{"formula": "Sc2SiSe", "sg": "R-3m", "xc": "HSE12s", "computed band gap Eg [eV]": 0.00}
{"formula": "Fe2Pt2PdNi2", "sg": "No. 12", "xc": "PBEsol+SOC", "computed band gap Eg [eV]": 0.00}
{"formula": "Pd4Al(001) surface", "sg": "No. 198", "case": "6.6-Å-thick slab", "xc": "MS-B86bl", "computed band gap Eg [eV]": 0.00}
{"formula": "Ag3PTe4(100) surface", "sg": "No. 31", "case": "13.0-Å-thick slab", "xc": "HSE06", "computed band gap Eg [eV]": 1.27}
{"formula": "In2AlAs3", "sg": "Cmc21", "case": "(110) surface, 4.1 Å film", "xc": "HSE06", "computed band gap Eg [eV]": 2.74}
{"formula": "ZrCuGe", "sg": "Pnma", "case": "(001) surface, 14.6 Å film", "xc": "r²SCAN", "computed band gap Eg [eV]": 0.00}
{"formula": "AgZnGaTe3(010) surface", "sg": "No. 8", "case": "10.8-Å-thick slab", "xc": "HSE06", "computed band gap Eg [eV]": 2.06}
{"formula": "YInSe2", "sg": "R3m", "xc": "HISS", "computed band gap Eg [eV]": 1.35}